* hexagonal Ti3GaN2 in P63/mmc, No. 194: r2SCAN formation energy -1.53 eV/atom
* orthorhombic BaAu2SiSe4 in I222, No. 23: PBEsol formation energy -0.72 eV/atom
* orthorhombic In3Ga3As2P4 in Pmm2, No. 25: PET-OMAD-S (machine-learned potential) formation energy -0.26 eV/atom
* orthorhombic BaSrHgAs2 in Cmc21, No. 36: r2SCAN formation energy -1.10 eV/atom
* Cu2CdSnS2Te2 in C2: HSE06 formation energy -0.42 eV/atom
* Pb2SnZnTe4 in Pm: r2SCAN formation energy -0.34 eV/atom
* Ga3AlP2N2 in Cmm2: LDA formation energy -0.45 eV/atom
* cubic Sc3SnO in Pm-3m, No. 221: HSE06 (remark: doubtful: it includes the strain energy of another functional's geometry) formation energy -1.53 eV/atom
* Zr3CoNi2Al3 in P-62m: PBEsol formation energy -0.63 eV/atom
* orthorhombic diphosphorus pentaselenide in Fdd2, No. 43: PBEsol formation energy 0.03 eV/atom
* orthorhombic Mg5S3Te2 in Imm2, No. 44: MS0 formation energy -1.32 eV/atom
* trigonal B2NP in P3m1, No. 156: PBEsol formation energy -0.34 eV/atom
* monoclinic MgCu2SiSe3Te in Cm, No. 8: HSE06 formation energy -0.61 eV/atom
* cubic Mg4CoPt3Sb4 in P-43m, No. 215: PET-OMat-S (machine-learned potential) formation energy -0.58 eV/atom
* triclinic MgCdGe2P3As in P1, No. 1: SevenNet-l3i5+D3(BJ) (machine-learned potential) formation energy -0.17 eV/atom
* cubic MgPdNiIn in F-43m, No. 216: SOGGA11 formation energy -0.44 eV/atom